1. bare Mo(110), ordered monolayer of the phosphonic acid C11H25O3P (R-PO(OH)2 → RPO3H* + ½ H2, R = undecyl): BEEF-vdW on rev-vdW-DF2 geometries (remark: not checked against measurements; a small difference, which magnifies errors) grafting energy per additional molecule between grafting densities of 3.58 and 4.09 nm⁻² (negative = favourable) -3.5 eV